mBEEF run on cubic BaNbO3 finished: density of states within about 0.2 eV of the Fermi level = 0.257 states/eV per atom
HSE06 run on PbSiO4 (No. 82) finished: calculated band gap = 3.62 eV
PBEsol run on Na4BaP2 (R-3m) (remark: without LO-TO splitting) finished: top optical phonon = 245 cm⁻¹
DD-r²SCANH run on CsRbPb2F6 (Pm) finished: calculated smallest direct gap = 7.394 eV
PBEsol run on B3PAsSb (Imm2) finished: calculated smallest direct gap = 0.473 eV
HSE06 run on NiAs-type BaO (No. 194), under biaxial strain of -3% in the (11-20) plane finished: lattice constant a = 3.725 Å, lattice constant c = 6.397 Å, density = 6.438 g/cm³, mean distance to the nearest neighbour = 2.655 Å, shortest distance from O to its first shell of neighbours = 2.655 Å, longest distance from O to its first shell of neighbours = 2.732 Å [lab value: unstrained BaO (Fm-3m): density 5.992 g/cm³]
LDA run on Ti2InN (No. 160) (remark: doubtful: it includes the strain energy of another functional's geometry) finished: energy of formation = -1.33 eV per atom
LDA run on AgTeF6 (No. 225) finished: volume = 19.0 Å³ per atom
Stillinger-Weber (force field) run on ordered CdS0.75Te0.25 (No. 6) finished: elastic Debye temperature = 280.8 K
PBEsol run on CaLa2Ga3 (No. 123) finished: lowest optical phonon at the zone centre (negative if imaginary) = 57.88 cm⁻¹
PET-OMAD-S (machine-learned potential) run on Ru2CuAl3 (No. 65), external pressure of 2.5 GPa finished: volume = 12.8 Å³ per atom
PBEsol run on SrAuLiSi2 (I-4m2) finished: resistivity times mean free path, ρλ (in the basal plane) = 17.50 10⁻¹⁶ Ω m², resistivity times mean free path, ρλ (along c) = 13.13 10⁻¹⁶ Ω m², Poisson's ratio (Hill average) = 0.225, longitudinal speed of sound in a polycrystal = 4.779 km/s, transverse speed of sound in a polycrystal = 2.846 km/s, elastic Debye temperature = 352.4 K